Simulation summary

As measured, Pd4Si (amorphous) has a density of 10.25 g/cm³. r2SCAN predicts that Pd4Si (I4/m) has a density of 10.31 g/cm³, an energy above competing phases of 148 meV/atom, a cohesive energy of 4.56 eV/atom and a states at Fermi level of 0.49 per eV per atom.
r2SCAN predicts that HgCuAgSiS4 (Pc) has a volume of 20.7 Å³ per atom.
r2SCAN+rVV10 gives SrSbBr (P21/m) a free path beyond which half of the heat is carried at 300 K by the Boltzmann equation in r2SCAN of 9.1 nm and a share of the heat-carrying phonons' scattering that is by four-phonon collisions at 300 K by the Boltzmann equation in r2SCAN of 15.8 %.
r2SCAN, with independent particles gives Ti10ZrHf (P-6m2) a film's extinction coefficient k at 365 nm of 3.12 and a film's refractive index n at 365 nm of 2.45.
r2SCAN+rVV10 predicts that BiThTe (P4/nmm) has a density of 10.10 g/cm³, an energy above competing phases of -31 meV/atom, a cohesive energy of 4.85 eV/atom and a states at Fermi level of 0.48 per eV per atom.
r2SCAN+rVV10 gives MgCsP (P4/nmm) (temperature: 300) a lattice thermal conductivity along c at 300 K by the Boltzmann equation in r2SCAN of 1.51 W/(m K).
G0W0@r2SCAN, with spin-orbit coupling where it matters, averaged at 300 K, over all directions predicts that Cd5Te4Se (I-4) (start: r²SCAN, carriers: electrons) has a mean electron mass by G0W0 of 0.108 mₑ.
r2SCAN gives HgPt2S3 (P-3m1) a volume of 19.4 Å³ per atom.